[evGW0@r2SCAN] As₄In₂MgSn (#121), biaxially strained by +0.5% in the (001) plane: calculated bandgap energy = 0.87 eV
[GGA-PBEsol] Al₂MoRhRu₂ (#99): ΔH_f = -0.52 eV/atom
[RS-DDH] AlGeKO₄ (#82): calculated bandgap energy = 8.18 eV
[sX-LDA] hydrogen (#194), under 4 GPa pressure: volume = 5.7 A^3/atom
[WC] CN (#58), biaxially strained by +1.6% in the (010) plane (remark: doubtful: the k-points may have missed a band edge, or a crossing of bands): calculated bandgap energy = 3.76 eV
[r²SCAN] Ga₂Rh₃V (#123): volume = 13.5 A^3/atom
[r²SCAN] Ca₄OS₃ (#31): frequency of the lowest Γ-point optical mode (negative values denote imaginary frequencies) = 44.20 cm-1, ε_∞ (isotropic average) = 3.664, zero-frequency electronic refractive index (directional average) = 1.914
[r2SCAN+D3(BJ)] LaYAg2Te4 (P21): calculated bandgap energy = 1.07 eV
[HSE] CaO₆Sc₂Ti (#148) (remark: without LO-TO splitting): highest-frequency Γ mode without LO–TO splitting = 657 cm-1
[GGA-PBEsol] Cu₂S₂SnTe₂Zn (#42), under 4 GPa pressure: volume = 22.2 A^3/atom
[r²SCAN] Br₃ClCsMgRb (#44): crystallographic density D_x = 3.609 g/cm^3, average nearest-neighbour interatomic distance = 2.884 Å, lattice parameter a = 5.075 Å, lattice constant b = 5.369 Å, lattice constant c = 17.49 Å, mean nearest-neighbour (NN) separation for chlorine = 2.537 Å
[MVS] Ni₅Ta (#216): density of states N(E) averaged over approximately E_F ± 0.2 eV = 0.753 states/eV per atom
[GGA-PBEsol] Y3AuZn2 (P-3m1): ρλ figure of merit for basal-plane transport = 14.65 10⁻¹⁶ Ω m², c-axis resistivity scaling figure of merit (ρ_0λ) = 28.25 10⁻¹⁶ Ω m², ν_H = 0.301, aggregate compressional wave velocity V_P = 4.071 km/s, transverse sound velocity v_t of the polycrystalline aggregate = 2.174 km/s, θ_D from elastic constants = 257.9 K
[HSE] Cu₂RhW (#123): volume = 13.4 A^3/atom
[HSE] CdBi2Te2Se2 (C2) (remark: without LO-TO splitting): highest-frequency Γ mode without LO–TO splitting = 167 cm-1
[HSE] Cd₄SeTe₄Zn (#44): frequency of the lowest Γ-point optical mode (negative values denote imaginary frequencies) = 31.36 cm-1
[HISS] TiCu2Al3 (P4/mmm): volume = 14.0 A^3/atom
[GGA-PBEsol] AlB₃Sb₄ (#160): density of states N(E) averaged over approximately E_F ± 0.2 eV = 0.148 states/eV per atom
[WC] Ni₅Pd (#187): magnetization M = 0.59 μ_B/atom
[r²SCAN] Pb₅Pt₆Sn (#155): crystallographic density D_x = 14.65 g/cm^3, average nearest-neighbour interatomic distance = 2.771 Å, lattice parameter a = 7.430 Å, lattice constant c = 16.54 Å, average distance from Sn to its 6 nearest neighbors = 2.746 Å, average distance from Pb to its 6 nearest neighbors = 2.854 Å
[SCAN+rVV10] Al₆AsP₅ (#115), keeping the Ga₆P₅As lattice: calculated direct band gap = 1.756 eV
[PET-OMat-S (machine-learned potential)] Sc3Ir3Co3AlIn2 (Imm2): volume = 15.6 A^3/atom
[vdW-DF-C09] ruthenium tetraoxide (#121), under 1.5 GPa pressure: volume = 13.6 A^3/atom
[GGA-PBEsol] CuMgP₂Y (#156): ΔH_f = -0.94 eV/atom
[optB88-vdW] Cs₄Li₂Na₂SeTe₃ (#42): calculated bandgap energy = 2.06 eV
[PET-MAD-S 1.6 (machine-learned potential)] At₃Ca₅P₃Sr (#8), under 4.5 GPa pressure: volume = 28.6 A^3/atom
[rigid-ion Morse (force field)] MgZnO2 (Cmmm), -0.5% biaxial strain in the (001) plane: strain energy E_s = 0.187 meV/atom, mean in-plane stress σ_∥ (positive = tensile) = -0.463 GPa
[GGA-PBEsol] chalcopyrite zinc tin antimonide, biaxially strained by +1.2% in the (001) plane: volume = 31.4 A^3/atom
[GGA-PBEsol] Sc2ZnAl3 (R-3m): C33 = 190.7 GPa, C44 = 66.81 GPa, intraband plasma frequency ω_p (isotropic average) = 4.266 eV, intraband plasma frequency ω_p (E ∥ c) = 4.488 eV, orientation-averaged ρλ product = 11.83 10⁻¹⁶ Ω m², ρλ figure of merit for basal-plane transport = 13.07 10⁻¹⁶ Ω m²
[HISS] HfNi5 (Cmmm), +3% biaxial strain in the (100) plane, other dimensions held: calculated bandgap energy = 0.00 eV
[MEAM (force field)] Mn₃Ni (#221): frequency of the lowest Γ-point optical mode (negative values denote imaginary frequencies) = 162.7 cm-1
[BLYP+SOC] CrHf₂N₃ (#71): calculated bandgap energy = 0.00 eV